Relaxed structures from a DFT study of these cases:
- MoCl5 adsorbed on hydroxylated rutile SnO2(110), with 4.7 terminal OH and 4.7 bridging OH per nm²
- the reaction O-H* + MoCl5 → O-MoCl4* + HCl on hydroxylated rutile SnO2(110), with 4.7 terminal OH and 4.7 bridging OH per nm²

They can include metastable forms and reference structures, such as a clean host or a free molecule. Learned potentials proposed many of the starting structures, and made any amorphous part.

A slab (Cl5H24MoO108Sn48, net moment 1 μB), relaxed in r2SCAN+rVV10 with the first 90 atoms held:
186
Lattice="11.7086 0 0 4.0184 10.9974 0 0 0 35" pbc="T T F"
H 0.828 0.143 6.003
H 3.453 1.976 6.006
H 6.062 3.806 6
H 8.692 5.643 6.003
H 11.317 7.475 6.007
H 13.927 9.304 6.001
O 2.922 1.295 6.444
O 5.537 3.125 6.444
O 8.164 4.962 6.444
O 10.786 6.794 6.445
O 13.402 8.622 6.445
O 4.319 10.459 6.444
H 6.565 1.755 6.693
H 9.187 3.588 6.692
H 11.807 5.422 6.694
H 2.718 7.256 6.695
H 5.341 9.089 6.694
H 7.963 10.921 6.693
O 7.095 1.01 7.107
O 9.716 2.843 7.107
O 12.337 4.676 7.109
O 3.249 6.51 7.108
O 5.871 8.343 7.108
O 8.492 10.176 7.108
O 9.669 0.12 8.24
O 12.29 1.953 8.241
O 3.202 3.786 8.242
O 5.824 5.618 8.24
O 8.445 7.452 8.241
O 11.066 9.284 8.242
Sn 2.659 1.777 8.392
Sn 5.279 3.61 8.392
Sn 7.901 5.443 8.391
Sn 10.522 7.275 8.392
Sn 13.143 9.109 8.392
Sn 4.056 10.942 8.392
Sn 8.5 1.793 8.464
Sn 11.122 3.626 8.466
Sn 2.034 5.459 8.466
Sn 4.655 7.292 8.465
Sn 7.277 9.125 8.466
Sn 9.898 10.958 8.466
O 4.719 1.633 8.638
O 7.339 3.466 8.635
O 9.961 5.299 8.638
O 12.582 7.132 8.638
O 3.494 8.965 8.635
O 6.116 10.798 8.637
O 7.262 0.776 9.745
O 9.883 2.609 9.745
O 12.504 4.442 9.746
O 3.417 6.274 9.746
O 6.038 8.107 9.745
O 8.659 9.94 9.746
O 11.658 0.071 10.449
O 2.571 1.904 10.45
O 5.192 3.738 10.449
O 7.813 5.57 10.449
O 10.434 7.403 10.45
O 13.056 9.236 10.45
Sn 1.314 0.911 11.747
O 5.114 1.058 11.712
Sn 3.936 2.744 11.747
O 7.735 2.891 11.712
Sn 6.556 4.577 11.747
O 10.356 4.724 11.713
Sn 9.178 6.41 11.747
O 12.977 6.557 11.713
Sn 11.799 8.243 11.747
O 3.89 8.39 11.713
Sn 14.42 10.076 11.748
O 6.511 10.223 11.714
Sn 7.173 0.904 11.802
Sn 9.794 2.737 11.802
Sn 12.415 4.57 11.802
Sn 3.328 6.403 11.802
Sn 5.949 8.236 11.802
Sn 8.57 10.069 11.802
O 9.226 0.759 11.857
O 11.847 2.592 11.857
O 2.76 4.425 11.858
O 5.381 6.258 11.858
O 8.002 8.091 11.858
O 10.623 9.924 11.857
O 2.657 1.782 13.054
O 5.278 3.615 13.054
O 7.899 5.448 13.054
O 10.52 7.28 13.054
O 13.141 9.114 13.054
O 4.054 10.947 13.054
O 7.127 0.977 13.847
O 12.366 4.634 13.847
O 3.282 6.472 13.846
O 5.897 8.301 13.844
O 8.524 10.14 13.844
O 9.747 2.806 13.852
O 9.641 0.164 15.042
O 8.416 7.494 15.05
O 11.041 9.333 15.044
Sn 5.853 0.017 15.149
Sn 11.694 0.017 15.102
Sn 2.608 1.851 15.099
O 12.261 1.996 15.057
Sn 5.233 3.682 15.108
O 3.183 3.827 15.057
Sn 7.851 5.514 15.102
Sn 13.71 5.51 15.15
O 5.798 5.659 15.053
Sn 10.472 7.351 15.096
Sn 7.238 9.175 15.14
Sn 13.095 9.182 15.101
O 4.67 1.697 15.189
Sn 8.468 1.843 15.154
O 7.289 3.528 15.194
Sn 11.083 3.678 15.166
O 9.908 5.364 15.178
O 12.531 7.198 15.184
Sn 4.622 7.342 15.16
O 3.444 9.028 15.182
O 6.063 10.862 15.183
O 12.459 4.513 16.441
O 3.37 6.342 16.447
O 5.988 8.192 16.449
O 8.601 10.028 16.43
O 7.203 0.875 16.464
O 9.804 2.688 16.468
O 10.384 7.48 17.143
O 11.602 0.137 17.158
O 2.544 1.949 17.156
O 5.175 3.783 17.18
O 7.772 5.606 17.162
O 13.01 9.32 17.154
O 10.311 4.788 18.196
O 12.937 6.617 18.238
O 5.084 1.124 18.315
O 3.837 8.446 18.252
O 6.474 10.285 18.276
Sn 1.283 0.952 18.432
Sn 3.899 2.789 18.439
Sn 9.158 6.452 18.425
Sn 11.778 8.278 18.425
Sn 7.132 0.946 18.532
Sn 9.761 2.814 18.53
O 7.667 2.92 18.456
Sn 6.53 4.633 18.467
Sn 12.364 4.644 18.498
Sn 3.283 6.467 18.507
Sn 5.896 8.309 18.513
Sn 8.524 10.115 18.462
Sn 14.391 10.117 18.451
O 11.839 2.626 18.612
O 2.726 4.46 18.626
O 5.363 6.307 18.634
O 7.978 8.123 18.639
O 10.599 9.947 18.59
O 9.192 0.802 18.689
O 2.674 1.76 19.798
O 5.207 3.705 19.793
O 7.94 5.435 19.798
O 10.559 7.237 19.776
O 13.166 9.069 19.786
O 4.096 10.902 19.789
H 11.097 6.491 20.194
H 13.688 8.334 20.225
H 4.624 10.156 20.214
H 3.181 1.049 20.264
H 8.467 4.72 20.256
O 9.71 3.449 20.432
O 12.087 5.133 20.433
O 3.03 6.951 20.449
O 8.369 10.629 20.41
O 5.617 8.785 20.452
H 5.766 0.426 20.592
O 6.633 0.942 20.595
H 5.571 3.306 20.606
H 11.471 4.484 20.815
H 2.528 6.268 20.917
H 5.08 8.108 20.89
H 8.137 9.927 21.03
H 9.485 2.753 21.07
Cl 9.325 0.747 22.023
Cl 7.155 3.359 22.287
Mo 7.081 1.012 22.621
Cl 10.837 9.72 22.58
Cl 4.787 1.244 22.954
Cl 7.585 1.228 24.795

A slab (Cl5H24MoO108Sn48, net moment 1 μB), relaxed in r2SCAN+rVV10 with the first 90 atoms held:
186
Lattice="11.7086 0 0 4.0184 10.9974 0 0 0 35" pbc="T T F"
H 0.828 0.143 6.003
H 3.453 1.976 6.006
H 6.062 3.806 6
H 8.692 5.643 6.003
H 11.317 7.475 6.007
H 13.927 9.304 6.001
O 2.922 1.295 6.444
O 5.537 3.125 6.444
O 8.164 4.962 6.444
O 10.786 6.794 6.445
O 13.402 8.622 6.445
O 4.319 10.459 6.444
H 6.565 1.755 6.693
H 9.187 3.588 6.692
H 11.807 5.422 6.694
H 2.718 7.256 6.695
H 5.341 9.089 6.694
H 7.963 10.921 6.693
O 7.095 1.01 7.107
O 9.716 2.843 7.107
O 12.337 4.676 7.109
O 3.249 6.51 7.108
O 5.871 8.343 7.108
O 8.492 10.176 7.108
O 9.669 0.12 8.24
O 12.29 1.953 8.241
O 3.202 3.786 8.242
O 5.824 5.618 8.24
O 8.445 7.452 8.241
O 11.066 9.284 8.242
Sn 2.659 1.777 8.392
Sn 5.279 3.61 8.392
Sn 7.901 5.443 8.391
Sn 10.522 7.275 8.392
Sn 13.143 9.109 8.392
Sn 4.056 10.942 8.392
Sn 8.5 1.793 8.464
Sn 11.122 3.626 8.466
Sn 2.034 5.459 8.466
Sn 4.655 7.292 8.465
Sn 7.277 9.125 8.466
Sn 9.898 10.958 8.466
O 4.719 1.633 8.638
O 7.339 3.466 8.635
O 9.961 5.299 8.638
O 12.582 7.132 8.638
O 3.494 8.965 8.635
O 6.116 10.798 8.637
O 7.262 0.776 9.745
O 9.883 2.609 9.745
O 12.504 4.442 9.746
O 3.417 6.274 9.746
O 6.038 8.107 9.745
O 8.659 9.94 9.746
O 11.658 0.071 10.449
O 2.571 1.904 10.45
O 5.192 3.738 10.449
O 7.813 5.57 10.449
O 10.434 7.403 10.45
O 13.056 9.236 10.45
Sn 1.314 0.911 11.747
O 5.114 1.058 11.712
Sn 3.936 2.744 11.747
O 7.735 2.891 11.712
Sn 6.556 4.577 11.747
O 10.356 4.724 11.713
Sn 9.178 6.41 11.747
O 12.977 6.557 11.713
Sn 11.799 8.243 11.747
O 3.89 8.39 11.713
Sn 14.42 10.076 11.748
O 6.511 10.223 11.714
Sn 7.173 0.904 11.802
Sn 9.794 2.737 11.802
Sn 12.415 4.57 11.802
Sn 3.328 6.403 11.802
Sn 5.949 8.236 11.802
Sn 8.57 10.069 11.802
O 9.226 0.759 11.857
O 11.847 2.592 11.857
O 2.76 4.425 11.858
O 5.381 6.258 11.858
O 8.002 8.091 11.858
O 10.623 9.924 11.857
O 2.657 1.782 13.054
O 5.278 3.615 13.054
O 7.899 5.448 13.054
O 10.52 7.28 13.054
O 13.141 9.114 13.054
O 4.054 10.947 13.054
O 7.122 0.977 13.846
O 9.746 2.811 13.847
O 12.365 4.641 13.849
O 3.278 6.475 13.848
O 5.899 8.307 13.848
O 8.518 10.141 13.847
O 9.641 0.165 15.041
O 12.265 1.999 15.045
O 3.177 3.831 15.046
O 5.795 5.662 15.048
O 8.418 7.496 15.044
O 11.038 9.329 15.04
Sn 5.844 0.012 15.149
Sn 11.695 0.021 15.098
Sn 8.467 1.847 15.148
Sn 2.608 1.853 15.102
Sn 5.228 3.685 15.104
Sn 7.849 5.519 15.101
Sn 10.471 7.351 15.099
Sn 13.092 9.184 15.099
O 4.667 1.699 15.192
O 7.286 3.531 15.192
Sn 11.089 3.68 15.158
O 9.908 5.364 15.19
Sn 13.708 5.511 15.154
O 12.53 7.197 15.19
Sn 4.62 7.345 15.155
O 3.442 9.031 15.186
Sn 7.242 9.177 15.154
O 6.064 10.864 15.191
O 7.209 0.851 16.444
O 9.83 2.682 16.448
O 5.99 8.178 16.449
O 12.457 4.518 16.457
O 3.365 6.345 16.452
O 8.608 10.017 16.45
O 11.606 0.15 17.15
O 2.523 1.987 17.161
O 5.139 3.809 17.171
O 7.758 5.645 17.157
O 10.385 7.478 17.155
O 13 9.309 17.153
O 10.302 4.786 18.25
O 3.839 8.457 18.23
O 5.063 1.122 18.275
O 7.682 2.953 18.264
O 12.929 6.618 18.28
O 6.46 10.287 18.257
Sn 1.28 0.961 18.432
Sn 6.526 4.626 18.443
Sn 9.145 6.46 18.433
Sn 11.765 8.292 18.439
Sn 14.387 10.126 18.428
Sn 7.128 0.969 18.493
Sn 3.902 2.794 18.452
Sn 9.744 2.81 18.503
Sn 12.364 4.643 18.518
Sn 3.278 6.483 18.507
Sn 5.896 8.31 18.504
Sn 8.518 10.14 18.507
O 9.202 0.803 18.647
O 11.822 2.634 18.654
O 2.739 4.475 18.692
O 5.354 6.296 18.665
O 7.971 8.131 18.661
O 10.595 9.964 18.654
O 2.682 1.742 19.798
O 5.331 3.552 19.832
O 7.931 5.41 19.796
O 10.548 7.241 19.793
O 13.166 9.088 19.788
O 4.082 10.909 19.787
H 3.207 1.001 20.222
H 5.885 2.776 20.178
H 8.458 4.669 20.218
H 11.074 6.487 20.204
H 13.702 8.344 20.206
H 4.618 10.159 20.193
O 6.885 1.46 20.437
O 3.059 7.068 20.433
O 5.601 8.793 20.448
O 9.498 3.288 20.453
O 12.041 5.102 20.46
O 8.255 10.598 20.456
H 4.994 8.141 20.834
H 6.369 0.789 20.908
H 8.965 2.611 20.894
H 11.466 4.428 20.853
H 7.725 9.913 20.889
H 2.744 6.357 21.007
Cl 2.93 4.32 22.244
Cl 5.567 6.026 22.323
Cl 4.597 1.792 22.82
Cl 7.198 3.484 22.981
Mo 4.986 4.01 23.192
Cl 4.685 4.339 25.331

A slab (Cl5H24MoO108Sn48, net moment 1 μB), relaxed in r2SCAN+rVV10 with the first 90 atoms held:
186
Lattice="11.7086 0 0 4.0184 10.9974 0 0 0 35" pbc="T T F"
H 0.828 0.143 6.003
H 3.453 1.976 6.006
H 6.062 3.806 6
H 8.692 5.643 6.003
H 11.317 7.475 6.007
H 13.927 9.304 6.001
O 2.922 1.295 6.444
O 5.537 3.125 6.444
O 8.164 4.962 6.444
O 10.786 6.794 6.445
O 13.402 8.622 6.445
O 4.319 10.459 6.444
H 6.565 1.755 6.693
H 9.187 3.588 6.692
H 11.807 5.422 6.694
H 2.718 7.256 6.695
H 5.341 9.089 6.694
H 7.963 10.921 6.693
O 7.095 1.01 7.107
O 9.716 2.843 7.107
O 12.337 4.676 7.109
O 3.249 6.51 7.108
O 5.871 8.343 7.108
O 8.492 10.176 7.108
O 9.669 0.12 8.24
O 12.29 1.953 8.241
O 3.202 3.786 8.242
O 5.824 5.618 8.24
O 8.445 7.452 8.241
O 11.066 9.284 8.242
Sn 2.659 1.777 8.392
Sn 5.279 3.61 8.392
Sn 7.901 5.443 8.391
Sn 10.522 7.275 8.392
Sn 13.143 9.109 8.392
Sn 4.056 10.942 8.392
Sn 8.5 1.793 8.464
Sn 11.122 3.626 8.466
Sn 2.034 5.459 8.466
Sn 4.655 7.292 8.465
Sn 7.277 9.125 8.466
Sn 9.898 10.958 8.466
O 4.719 1.633 8.638
O 7.339 3.466 8.635
O 9.961 5.299 8.638
O 12.582 7.132 8.638
O 3.494 8.965 8.635
O 6.116 10.798 8.637
O 7.262 0.776 9.745
O 9.883 2.609 9.745
O 12.504 4.442 9.746
O 3.417 6.274 9.746
O 6.038 8.107 9.745
O 8.659 9.94 9.746
O 11.658 0.071 10.449
O 2.571 1.904 10.45
O 5.192 3.738 10.449
O 7.813 5.57 10.449
O 10.434 7.403 10.45
O 13.056 9.236 10.45
Sn 1.314 0.911 11.747
O 5.114 1.058 11.712
Sn 3.936 2.744 11.747
O 7.735 2.891 11.712
Sn 6.556 4.577 11.747
O 10.356 4.724 11.713
Sn 9.178 6.41 11.747
O 12.977 6.557 11.713
Sn 11.799 8.243 11.747
O 3.89 8.39 11.713
Sn 14.42 10.076 11.748
O 6.511 10.223 11.714
Sn 7.173 0.904 11.802
Sn 9.794 2.737 11.802
Sn 12.415 4.57 11.802
Sn 3.328 6.403 11.802
Sn 5.949 8.236 11.802
Sn 8.57 10.069 11.802
O 9.226 0.759 11.857
O 11.847 2.592 11.857
O 2.76 4.425 11.858
O 5.381 6.258 11.858
O 8.002 8.091 11.858
O 10.623 9.924 11.857
O 2.657 1.782 13.054
O 5.278 3.615 13.054
O 7.899 5.448 13.054
O 10.52 7.28 13.054
O 13.141 9.114 13.054
O 4.054 10.947 13.054
O 7.122 0.976 13.848
O 9.744 2.809 13.848
O 12.365 4.642 13.847
O 3.277 6.475 13.848
O 5.899 8.308 13.848
O 8.52 10.141 13.848
O 9.642 0.165 15.043
O 12.263 1.998 15.043
O 3.175 3.831 15.044
O 5.797 5.664 15.044
O 8.417 7.496 15.043
O 11.039 9.33 15.044
Sn 11.695 0.02 15.1
Sn 2.607 1.852 15.099
Sn 5.228 3.686 15.1
Sn 7.85 5.519 15.1
Sn 10.47 7.351 15.099
Sn 13.092 9.185 15.099
Sn 5.844 0.013 15.156
O 4.666 1.699 15.189
Sn 8.466 1.846 15.154
O 7.287 3.532 15.191
Sn 11.087 3.679 15.155
O 9.908 5.365 15.19
Sn 13.708 5.512 15.154
O 12.53 7.198 15.19
Sn 4.621 7.345 15.154
O 3.443 9.03 15.189
Sn 7.242 9.178 15.155
O 6.064 10.863 15.19
O 7.211 0.851 16.452
O 9.832 2.683 16.451
O 12.453 4.517 16.452
O 3.367 6.348 16.451
O 5.987 8.182 16.454
O 8.607 10.013 16.454
O 11.609 0.145 17.157
O 2.519 1.978 17.155
O 5.14 3.814 17.156
O 7.761 5.648 17.159
O 10.381 7.479 17.155
O 13.006 9.312 17.155
O 5.062 1.121 18.255
O 7.685 2.954 18.265
O 10.305 4.788 18.263
O 12.927 6.619 18.26
O 3.836 8.45 18.265
O 6.462 10.285 18.27
Sn 1.282 0.962 18.438
Sn 3.902 2.793 18.433
Sn 6.525 4.625 18.435
Sn 9.146 6.461 18.438
Sn 11.767 8.294 18.431
Sn 14.388 10.126 18.437
Sn 7.122 0.977 18.51
Sn 9.745 2.808 18.507
Sn 12.364 4.643 18.51
Sn 3.276 6.474 18.506
Sn 5.898 8.308 18.509
Sn 8.52 10.143 18.512
O 9.198 0.8 18.66
O 11.823 2.635 18.655
O 2.733 4.466 18.661
O 5.354 6.297 18.669
O 7.976 8.134 18.672
O 10.597 9.966 18.659
O 2.687 1.747 19.793
O 5.31 3.571 19.794
O 7.928 5.413 19.798
O 10.557 7.245 19.788
O 13.17 9.077 19.793
O 4.084 10.911 19.794
H 3.219 1.004 20.21
H 5.844 2.82 20.202
H 8.46 4.676 20.224
H 11.085 6.5 20.21
H 13.698 8.333 20.209
H 4.618 10.167 20.208
O 9.503 3.295 20.45
O 6.848 1.463 20.455
O 12.109 5.135 20.458
O 3.005 6.943 20.459
O 5.624 8.787 20.453
O 8.28 10.656 20.456
H 6.302 0.789 20.886
H 8.99 2.62 20.916
H 11.573 4.465 20.907
H 2.44 6.277 20.879
H 5.054 8.135 20.886
H 7.8 9.973 20.947
Cl 5.505 5.718 22.252
Cl 8.703 7.878 22.39
Cl 8.528 4.823 23.178
Mo 7.132 6.65 23.419
Cl 5.943 8.593 23.787
Cl 7.25 6.37 25.638

A slab (Cl5H24MoO108Sn48, net moment 1 μB), relaxed in r2SCAN+rVV10 with the first 90 atoms held:
186
Lattice="11.7086 0 0 4.0184 10.9974 0 0 0 35" pbc="T T F"
H 0.828 0.143 6.003
H 3.453 1.976 6.006
H 6.062 3.806 6
H 8.692 5.643 6.003
H 11.317 7.475 6.007
H 13.927 9.304 6.001
O 2.922 1.295 6.444
O 5.537 3.125 6.444
O 8.164 4.962 6.444
O 10.786 6.794 6.445
O 13.402 8.622 6.445
O 4.319 10.459 6.444
H 6.565 1.755 6.693
H 9.187 3.588 6.692
H 11.807 5.422 6.694
H 2.718 7.256 6.695
H 5.341 9.089 6.694
H 7.963 10.921 6.693
O 7.095 1.01 7.107
O 9.716 2.843 7.107
O 12.337 4.676 7.109
O 3.249 6.51 7.108
O 5.871 8.343 7.108
O 8.492 10.176 7.108
O 9.669 0.12 8.24
O 12.29 1.953 8.241
O 3.202 3.786 8.242
O 5.824 5.618 8.24
O 8.445 7.452 8.241
O 11.066 9.284 8.242
Sn 2.659 1.777 8.392
Sn 5.279 3.61 8.392
Sn 7.901 5.443 8.391
Sn 10.522 7.275 8.392
Sn 13.143 9.109 8.392
Sn 4.056 10.942 8.392
Sn 8.5 1.793 8.464
Sn 11.122 3.626 8.466
Sn 2.034 5.459 8.466
Sn 4.655 7.292 8.465
Sn 7.277 9.125 8.466
Sn 9.898 10.958 8.466
O 4.719 1.633 8.638
O 7.339 3.466 8.635
O 9.961 5.299 8.638
O 12.582 7.132 8.638
O 3.494 8.965 8.635
O 6.116 10.798 8.637
O 7.262 0.776 9.745
O 9.883 2.609 9.745
O 12.504 4.442 9.746
O 3.417 6.274 9.746
O 6.038 8.107 9.745
O 8.659 9.94 9.746
O 11.658 0.071 10.449
O 2.571 1.904 10.45
O 5.192 3.738 10.449
O 7.813 5.57 10.449
O 10.434 7.403 10.45
O 13.056 9.236 10.45
Sn 1.314 0.911 11.747
O 5.114 1.058 11.712
Sn 3.936 2.744 11.747
O 7.735 2.891 11.712
Sn 6.556 4.577 11.747
O 10.356 4.724 11.713
Sn 9.178 6.41 11.747
O 12.977 6.557 11.713
Sn 11.799 8.243 11.747
O 3.89 8.39 11.713
Sn 14.42 10.076 11.748
O 6.511 10.223 11.714
Sn 7.173 0.904 11.802
Sn 9.794 2.737 11.802
Sn 12.415 4.57 11.802
Sn 3.328 6.403 11.802
Sn 5.949 8.236 11.802
Sn 8.57 10.069 11.802
O 9.226 0.759 11.857
O 11.847 2.592 11.857
O 2.76 4.425 11.858
O 5.381 6.258 11.858
O 8.002 8.091 11.858
O 10.623 9.924 11.857
O 2.657 1.782 13.054
O 5.278 3.615 13.054
O 7.899 5.448 13.054
O 10.52 7.28 13.054
O 13.141 9.114 13.054
O 4.054 10.947 13.054
O 7.122 0.977 13.847
O 9.744 2.81 13.847
O 12.365 4.642 13.848
O 3.278 6.475 13.848
O 5.899 8.307 13.849
O 8.519 10.141 13.848
O 9.642 0.165 15.042
O 12.263 1.998 15.044
O 3.176 3.831 15.046
O 5.795 5.662 15.046
O 8.418 7.497 15.045
O 11.039 9.33 15.042
Sn 11.694 0.02 15.1
Sn 2.607 1.853 15.101
Sn 5.228 3.685 15.101
Sn 7.849 5.519 15.099
Sn 10.471 7.352 15.098
Sn 13.092 9.184 15.099
Sn 5.844 0.012 15.152
O 4.667 1.699 15.192
Sn 8.466 1.846 15.152
O 7.287 3.531 15.192
Sn 11.087 3.679 15.154
O 9.908 5.365 15.191
Sn 13.709 5.512 15.153
O 12.53 7.197 15.189
Sn 4.621 7.345 15.155
O 3.443 9.031 15.19
Sn 7.241 9.177 15.157
O 6.063 10.864 15.192
O 7.211 0.851 16.449
O 9.831 2.683 16.449
O 12.455 4.515 16.451
O 3.365 6.348 16.454
O 5.987 8.177 16.454
O 8.608 10.017 16.451
O 11.604 0.149 17.156
O 2.519 1.984 17.158
O 5.139 3.813 17.164
O 7.758 5.646 17.154
O 10.387 7.48 17.153
O 13.005 9.31 17.154
O 5.064 1.123 18.266
O 7.684 2.955 18.264
O 10.303 4.786 18.257
O 12.923 6.617 18.266
O 3.843 8.455 18.258
O 6.458 10.284 18.254
Sn 1.282 0.958 18.435
Sn 3.902 2.792 18.442
Sn 6.524 4.628 18.438
Sn 9.146 6.463 18.428
Sn 11.767 8.295 18.437
Sn 14.387 10.126 18.437
Sn 7.124 0.973 18.504
Sn 9.744 2.81 18.504
Sn 12.363 4.641 18.507
Sn 3.275 6.481 18.509
Sn 5.899 8.308 18.514
Sn 8.518 10.142 18.509
O 9.2 0.803 18.659
O 11.822 2.633 18.658
O 2.735 4.47 18.677
O 5.351 6.297 18.677
O 7.977 8.132 18.652
O 10.595 9.967 18.659
O 2.689 1.736 19.795
O 5.321 3.562 19.814
O 7.934 5.415 19.787
O 10.548 7.243 19.791
O 13.169 9.082 19.79
O 4.084 10.908 19.794
H 3.223 0.99 20.211
H 5.871 2.794 20.184
H 8.463 4.67 20.201
H 11.075 6.497 20.205
H 13.706 8.333 20.201
H 4.613 10.164 20.213
O 6.868 1.479 20.445
O 3 7.013 20.442
O 9.494 3.294 20.456
O 12.075 5.102 20.458
O 5.664 8.807 20.457
O 8.249 10.622 20.452
H 6.336 0.823 20.919
H 8.968 2.61 20.897
H 11.503 4.432 20.864
H 2.507 6.335 20.925
H 5.2 8.11 20.945
H 7.709 9.947 20.89
Cl 2.932 4.118 22.063
Cl 7.022 4.065 22.629
Cl 4.909 6.42 23.14
Cl 4.819 1.79 23.175
Mo 4.855 4.106 23.192
Cl 4.608 4.127 25.401

A slab (Cl5H24MoO108Sn48, net moment 1 μB), relaxed in r2SCAN+rVV10 with the first 90 atoms held:
186
Lattice="11.7086 0 0 4.0184 10.9974 0 0 0 35" pbc="T T F"
H 0.828 0.143 6.003
H 3.453 1.976 6.006
H 6.062 3.806 6
H 8.692 5.643 6.003
H 11.317 7.475 6.007
H 13.927 9.304 6.001
O 2.922 1.295 6.444
O 5.537 3.125 6.444
O 8.164 4.962 6.444
O 10.786 6.794 6.445
O 13.402 8.622 6.445
O 4.319 10.459 6.444
H 6.565 1.755 6.693
H 9.187 3.588 6.692
H 11.807 5.422 6.694
H 2.718 7.256 6.695
H 5.341 9.089 6.694
H 7.963 10.921 6.693
O 7.095 1.01 7.107
O 9.716 2.843 7.107
O 12.337 4.676 7.109
O 3.249 6.51 7.108
O 5.871 8.343 7.108
O 8.492 10.176 7.108
O 9.669 0.12 8.24
O 12.29 1.953 8.241
O 3.202 3.786 8.242
O 5.824 5.618 8.24
O 8.445 7.452 8.241
O 11.066 9.284 8.242
Sn 2.659 1.777 8.392
Sn 5.279 3.61 8.392
Sn 7.901 5.443 8.391
Sn 10.522 7.275 8.392
Sn 13.143 9.109 8.392
Sn 4.056 10.942 8.392
Sn 8.5 1.793 8.464
Sn 11.122 3.626 8.466
Sn 2.034 5.459 8.466
Sn 4.655 7.292 8.465
Sn 7.277 9.125 8.466
Sn 9.898 10.958 8.466
O 4.719 1.633 8.638
O 7.339 3.466 8.635
O 9.961 5.299 8.638
O 12.582 7.132 8.638
O 3.494 8.965 8.635
O 6.116 10.798 8.637
O 7.262 0.776 9.745
O 9.883 2.609 9.745
O 12.504 4.442 9.746
O 3.417 6.274 9.746
O 6.038 8.107 9.745
O 8.659 9.94 9.746
O 11.658 0.071 10.449
O 2.571 1.904 10.45
O 5.192 3.738 10.449
O 7.813 5.57 10.449
O 10.434 7.403 10.45
O 13.056 9.236 10.45
Sn 1.314 0.911 11.747
O 5.114 1.058 11.712
Sn 3.936 2.744 11.747
O 7.735 2.891 11.712
Sn 6.556 4.577 11.747
O 10.356 4.724 11.713
Sn 9.178 6.41 11.747
O 12.977 6.557 11.713
Sn 11.799 8.243 11.747
O 3.89 8.39 11.713
Sn 14.42 10.076 11.748
O 6.511 10.223 11.714
Sn 7.173 0.904 11.802
Sn 9.794 2.737 11.802
Sn 12.415 4.57 11.802
Sn 3.328 6.403 11.802
Sn 5.949 8.236 11.802
Sn 8.57 10.069 11.802
O 9.226 0.759 11.857
O 11.847 2.592 11.857
O 2.76 4.425 11.858
O 5.381 6.258 11.858
O 8.002 8.091 11.858
O 10.623 9.924 11.857
O 2.657 1.782 13.054
O 5.278 3.615 13.054
O 7.899 5.448 13.054
O 10.52 7.28 13.054
O 13.141 9.114 13.054
O 4.054 10.947 13.054
O 7.122 0.976 13.848
O 9.743 2.809 13.847
O 12.365 4.642 13.847
O 3.277 6.475 13.848
O 5.899 8.308 13.848
O 8.52 10.141 13.848
O 9.642 0.165 15.043
O 12.263 1.997 15.044
O 3.176 3.831 15.044
O 5.796 5.663 15.043
O 8.417 7.496 15.045
O 11.04 9.33 15.044
Sn 11.695 0.02 15.101
Sn 2.607 1.853 15.099
Sn 5.229 3.686 15.101
Sn 7.849 5.518 15.1
Sn 10.47 7.352 15.098
Sn 13.092 9.184 15.099
Sn 5.845 0.013 15.156
O 4.666 1.699 15.191
Sn 8.465 1.845 15.155
O 7.287 3.531 15.191
Sn 11.086 3.679 15.153
O 9.908 5.365 15.191
Sn 13.708 5.512 15.154
O 12.53 7.198 15.189
Sn 4.621 7.345 15.153
O 3.443 9.03 15.19
Sn 7.242 9.178 15.156
O 6.063 10.863 15.19
O 12.454 4.514 16.448
O 7.21 0.852 16.455
O 9.831 2.683 16.451
O 3.367 6.351 16.452
O 5.986 8.18 16.453
O 8.608 10.015 16.453
O 11.606 0.145 17.157
O 2.521 1.979 17.155
O 5.141 3.814 17.158
O 7.757 5.645 17.157
O 10.382 7.483 17.152
O 13.007 9.313 17.155
O 5.063 1.12 18.268
O 7.685 2.955 18.272
O 10.305 4.787 18.254
O 12.923 6.618 18.251
O 3.84 8.452 18.277
O 6.459 10.284 18.257
Sn 1.282 0.961 18.434
Sn 3.902 2.793 18.436
Sn 6.523 4.627 18.442
Sn 9.147 6.459 18.428
Sn 11.767 8.294 18.431
Sn 14.387 10.126 18.441
Sn 7.122 0.978 18.515
Sn 9.746 2.809 18.508
Sn 12.364 4.642 18.504
Sn 3.274 6.475 18.509
Sn 5.899 8.307 18.51
Sn 8.518 10.141 18.511
O 9.199 0.801 18.662
O 11.824 2.635 18.653
O 2.732 4.467 18.661
O 5.352 6.3 18.673
O 7.978 8.13 18.663
O 10.595 9.965 18.667
O 2.686 1.744 19.793
O 5.305 3.576 19.795
O 7.931 5.419 19.797
O 10.56 7.235 19.787
O 13.169 9.075 19.793
O 4.085 10.914 19.795
H 3.218 0.999 20.206
H 5.836 2.835 20.218
H 8.459 4.679 20.222
H 11.093 6.483 20.194
H 13.698 8.324 20.204
H 4.618 10.176 20.214
O 9.514 3.306 20.45
O 6.864 1.465 20.461
O 12.097 5.134 20.452
O 2.976 6.951 20.452
O 5.674 8.815 20.455
O 8.239 10.612 20.461
H 6.347 0.784 20.914
H 8.991 2.641 20.921
H 11.561 4.458 20.893
H 2.424 6.278 20.876
H 5.174 8.148 20.949
H 7.652 9.957 20.87
Cl 5.417 5.82 22.325
Cl 8.772 7.717 22.326
Cl 8.211 4.584 23.156
Mo 7.189 6.639 23.426
Cl 5.976 8.564 23.817
Cl 7.329 6.346 25.642
